ScZr3Ir2 (Pmc21, no. 26) | DFT-r2SCAN | field gradient Vzz (Sc) -1.44 ×10²¹ V/m² | field gradient's asymmetry (Sc) 0.35 | quadrupole coupling size (Sc) 7.66 MHz | highest NQR line (Sc) 1.62 MHz